Task: estimate the hybrid DFT (HSE06) result for the (001) surface of Au3In [Pmmn] (20.5 Å slab).
Answer: electron work function 4.62 eV

Task: estimate the DFT (r2SCAN) result for the (010) surface of Y2CuAl3 [Cm] (6.6 Å slab).
Answer: electron work function 3.91 eV

Task: estimate the DFT (PBEsol) result for the (11-20) surface of BaMgZn2Ga2 [P-3m1] (4.4 Å slab).
Answer: electron work function 3.79 eV

Q: What does hybrid DFT (HSE06) give for the (001) surface of Ti5NbRu6 [Immm] (6.5 Å slab)?
A: The electron work function is 4.58 eV.